First-principles data

## HfO2 (monoclinic, (001) orientation) on SiO2 (amorphous), Hf atom (bonded to 1 H at 2.06 Å and 7 O at 2.08 to 2.48 Å; bonded to the added H; 4.0 Å into the monoclinic HfO2 from the interface) at interstitial H (charge -1; 4.2 Å into the monoclinic HfO2 from the interface) in a stack
r2SCAN ΔSCF on HSE06 geometries results
remark: atoms' shifts narrowly missed their lab check; one small model of the interface; the frozen core made Hf's shifts 21% too large in test molecules
Hf 4f chemical shift relative to the same atom in the absence of the defect: -0.15 eV